Computed values

## Pb5SeTe4 (space group R-3m)
MACE-MPA-0 (machine-learned potential) results
remark: without LO-TO splitting
highest optical phonon frequency at Γ: 151 cm⁻¹

## ZnCoTe2 (space group P-3m1)
SevenNet-l3i5 (machine-learned potential) results
remark: without LO-TO splitting
highest optical phonon frequency at Γ: 141 cm⁻¹

## Pt2HfSe5Te (space group Cm)
PET-OMat-S (machine-learned potential) results
remark: doubtful: it relaxed to a cell whose proportions differ from the given one's by over 8%; without LO-TO splitting
highest optical phonon frequency at Γ: 235 cm⁻¹

## Zn3HgCdS5 (space group R3m)
PBEsol results
remark: without LO-TO splitting
highest optical phonon frequency at Γ: 340 cm⁻¹